Calculated properties

initially bare Ge(100), with buckled dimers (p(2×2)), then modified (added HCl: 0.8 per nm²), recoil ejection of GeCl from the surface, kick along the outward normal to the group GeCl as a whole, which has 3 Ge-Ge bonds to the surface and whose Ge lies 2.04 Å below the highest atom, 1.28 nm² cell at 0 K, one trajectory after a recoil of 6.716 eV by r2SCAN molecular dynamics → force pulling the GeCl back (at 165.79 fs) 0.66 eV/Å, force pulling the GeCl back (at 209.79 fs) 0.43 eV/Å, force pulling the GeCl back (at 260.39 fs) 0.20 eV/Å
Mn substituting for Si at the coincidence interface of C54 TiSi2(001) with Ti-terminated TiN(111), one solute atom per 1.38 nm², matched at 7:19 surface cells, rotated by 4.2°, TiN strained by -3.1% and -3.6%, with a the shortest axis and c the longest by r2SCAN (remark: this method missed its lab check; an idealized interface, with no sites tried inside the TiN; may depend strongly on the coverage; the host has moments that may be an artifact; the interface was relaxed in a higher electronic state; the conductor would break within itself first) → Rice-Wang change in the work of separation per solute atom (negative if embrittling) (solute on the TiSi2 fracture surface) -0.47 eV, change in the work of separation per area (solute on the TiSi2 fracture surface) -0.05 J/m²
an As vacancy near the interface of Al2O3 on In0.5Ga0.5As(110), 7.1 Å into the In0.5Ga0.5As from interface 1, the upper (110) face of In0.5Ga0.5As against Al2O3, at a site bonded to 2 Ga + 2 In by HSE06 (remark: one site in one model; one charge is only metastable; includes a wider rearrangement of the stack; this method missed its lab check; includes rebonding) → vertical level above valence band of In0.5Ga0.5As (charge -2 to -3) 1.25 eV, relaxation energy after the vertical transition (charge -2 to -3) 0.23 eV, mass-weighted displacement ΔQ between the charge states (-2/-3) 5.5 amu^½ Å
SiCl3F(ads) → SiCl3(ads) + F(ads) on HfSi(210) (Si termination, b < c < a setting) by harmonic transition-state theory on optB88-vdW//rev-vdW-DF2 (remark: the same calculation in rev-vdW-DF2 missed its lab check on barriers; the path may rise further; only an estimate, as no saddle converged; further bonds break past the saddle) → log10 of the forward rate constant in s⁻¹ (200 °C) 11.0, log10 of the forward rate constant in s⁻¹ (300 °C) 11.2, log10 of the forward rate constant in s⁻¹ (400 °C) 11.3, log10 of the backward rate constant in s⁻¹ (300 °C, per site at unit coverages) -5.0, log10 of the reaction probability per collision from the gas (300 °C) -0.1
NbN [P-6m2], vacancy-assisted Au migration, occupying the Nb lattice site, associated with a missing Nb atom by r2SCAN → Bader charge of Au (at the transition state) -0.08 e, magnetic moment of Au (at the transition state) 0.02 μB, relaxation volume (at the transition state) -0.5 Å³, shortest Au-N distance (at the transition state) 2.20 Å, shortest Au-Nb distance (at the transition state) 2.53 Å
gaseous RuCpH(CO)2, name: dicarbonyl(cyclopentadienyl)hydridoruthenium by G0W0@ωB97X-D3(BJ)//ωB97X-D3(BJ) (remark: not checked against measurements) → binding energy of occupied level 1 (counted from the highest, with levels of like energy grouped) 8.4 eV, binding energy of occupied level 2 (counted from the highest, with levels of like energy grouped) 8.8 eV, binding energy of occupied level 3 (counted from the highest, with levels of like energy grouped) 9.4 eV, binding energy of occupied level 4 (counted from the highest, with levels of like energy grouped) 10.1 eV, binding energy of occupied level 5 (counted from the highest, with levels of like energy grouped) 10.2 eV, binding energy of occupied level 6 (counted from the highest, with levels of like energy grouped) 11.4 eV
silicon-doped Hf0.75Zr0.25O2, monoclinic P21/c polymorph, 3.12% cation-site doping, zero external stress, random alloy modelled by one Hf23Zr8SiO64 SQS by r2SCAN+rVV10 → effective coordination number of Si 4.9, mean bond length of Si 1.789 Å, effective coordination number of Hf 6.6, mean bond length of Hf 2.121 Å, effective coordination number of Zr 6.7, mean bond length of Zr 2.132 Å
amorphous-phase Ga2O3, O atom (bonded to 3 Ga; 2.86 Å from the defect) at interstitial H (charge -1; as H on metal; nearest metals Ga at 1.5 Å, Ga at 2.6 Å, Ga at 2.6 Å, Ga at 2.7 Å and Ga at 3.4 Å) by r2SCAN (remark: such values missed their lab check; a learned potential made the glass; usually not the lowest form at this charge) → quadrupole coupling C_Q of ¹⁷O 6.06 MHz, field-gradient asymmetry η 0.32
reaction Ir(EtCp)(chd)(g) + 7 NH3(g) → Ir(s) + C6H6(g) + 7 HCN(g) + 25/2 H2(g), chd: 1,3-cyclohexadiene by r2SCAN+rVV10//rev-vdW-DF2 (remark: this method missed its lab check, putting depositions too far uphill) → electronic reaction energy 16.47 eV, reaction free energy with each gas at 1 bar (200 °C) 5.52 eV, reaction free energy with each gas at 1 bar (300 °C) 3.84 eV, reaction free energy with each gas at 1 bar (400 °C) 2.13 eV
α-GaN, Be-vacancy pair (Be_Ga–V_Ga), N↑ − N↓ equivalent to 1 μB at q = +1 and 0 μB at q = 0, higher-lying local minimum at q = 0 by r2SCAN (remark: the same atoms are lower as another defect) → mass-weighted displacement ΔQ between the charge states (+1/0) 1.55 amu^½ Å, largest displacement of an atom between the charge states (+1/0) 0.12 Å
reaction Ru(cymene)(tmm)* → Ru(cymene)* + tmm* on Ru(0001) precovered with 5.0 O per nm², 1.59 nm² cell, cymene: p-cymene, tmm: trimethylenemethane by rev-vdW-DF2 (remark: this method missed its lab check on clean surfaces' barriers; the path may rise further; any barrier to entering the layer is left out; only an estimate, as no saddle converged) → energy of the transition state relative to the gas-phase reactant -0.21 eV
W(110) slab with a p(2×1) array of O adatoms in threefold-coordinated hollows (½ monolayer), Si atom (in C3H9Si; bonded to 3 C, and to O of the surface) of reacted SiMe3Cl (split into C3H9Si (on O) and Cl (on W)), coverage = 0.88/nm2 by r2SCAN on r2SCAN+rVV10 geometries (remark: other products may be lower) → Bader charge of Si (ground state) 2.88 e, Bader charge of Si (with the core hole, counting its charge) 2.14 e, adsorbate's gain of Bader electrons with the core hole (which overstates the charge transfer) 0.43
polar orthorhombic (Pca21) ZrO2 with In on 6.25% of the cation sites and compensating vacancies on 1.56% of the O sites, (111) epitaxial film, biaxial strain of -2%, alloy modelled by one Zr30In2O63 SQS, spatially uniform switching where the spacer layers turn polar and the polar layers turn into spacers by r2SCAN (remark: not checked against measurements) → switching barrier 25.9 meV per formula unit, energy of the reversed state relative to the start, with the dopants left in place 14.1 meV per formula unit, spontaneous polarization (half the charge switched along c) 50.4 μC/cm²
hexagonal BN, Al-C pair (Al_B–C_B), defect charge 0, spin quantum number S = 1/2, quasi-C1 symmetry, lattice fixed at experiment by DD-PBE0 on HSE06 geometries → net spin on all the Al atoms 0.02 electrons, net spin on all the B atoms 0.28 electrons, net spin on all the C atoms 0.54 electrons, net spin on all the N atoms 0.16 electrons
amorphous In-Ga-Zn oxide (In:Ga:Zn = 1:4:1), hydroxyl's H at interstitial H (charge +1) by r2SCAN (remark: such values missed their lab check, which had only other elements; a learned potential made the glass; some sites include a lasting rearrangement of the glass) → size of the quadrupole coupling C_Q of ²H (mean over the 6 sites where its O is bonded to 1 In and 1 Ga) 0.251 MHz, size of the quadrupole coupling C_Q of ²H (mean over the 3 sites where its O is bonded to 1 In and 2 Ga) 0.189 MHz, size of the quadrupole coupling C_Q of ²H (mean over the 4 sites where its O is bonded to 1 In, 1 Ga and 1 Zn) 0.244 MHz
the gas-phase reaction Ru(acac)2(CO) + cyclo[NHSiH2NHSiH2] → RuH(cyclo[NSiH2NHSiH2])(acac)2(CO), second reactant: a molecular model of a silazane ring of two Si; surface modeled: silicon nitride; acac: acetylacetonate by ωB97M-V//ωB97X-D3(BJ) → Eckart tunneling factor at the highest transition state (100 °C) 1, Eckart tunneling factor at the highest transition state (200 °C) 1, Eckart tunneling factor at the highest transition state (300 °C) 1, Eckart tunneling factor at the highest transition state (400 °C) 1